DFT results

Calculations on wurtzite-type GaN with calcium substituted on 8.33% and zirconium on 8.33% of the cation sites ((0001) film, -2% biaxial strain, one Ga40Ca4Zr4N48 SQS, lowest-barrier unconstrained switching path found, 48 f.u.) with PBEsol (remark: not checked against measurements) yield an energy barrier for polarization reversal of 96.0 meV per formula unit.